DFT results

rhombohedral RhIrSe$_{3}$ in R$\bar{3}$, start: HSE06, carriers: holes by G0W0@HSE06, with spin-orbit coupling where it matters, at 300 K → density-of-states mass of the holes by G0W0 0.47 mₑ
orthorhombic GeSi$_{3}$C$_{4}$ in Pmn2$_{1}$ by G0W0@r²SCAN, with spin-orbit coupling where it matters, at 300 K → density-of-states mass of the holes by G0W0 1.45 mₑ
rhombohedral ScGeSe$_{3}$ in R$\bar{3}$, start: r²SCAN, carriers: holes by G0W0@r²SCAN, with spin-orbit coupling where it matters, at 300 K → density-of-states mass of the holes by G0W0 2.29 mₑ
monoclinic ThHfO$_{4}$ in P2$_{1}$/c, start: r²SCAN, carriers: holes by G0W0@r²SCAN, with spin-orbit coupling where it matters, at 300 K → density-of-states mass of the holes by G0W0 7.55 mₑ
Ca3MgGe2Te2O14 in C2/m, start: r²SCAN, carriers: holes by G0W0@r²SCAN, with spin-orbit coupling where it matters, at 300 K → density-of-states mass of the holes by G0W0 2.80 mₑ
orthorhombic Ga$_{2}$GeTe in Pmn2$_{1}$, start: r²SCAN, carriers: holes by G0W0@r²SCAN, with spin-orbit coupling where it matters, at 300 K → density-of-states mass of the holes by G0W0 0.67 mₑ
Cd2Ge2AsP3 in Pc by G0W0@r²SCAN, with spin-orbit coupling where it matters, at 300 K → density-of-states mass of the holes by G0W0 0.50 mₑ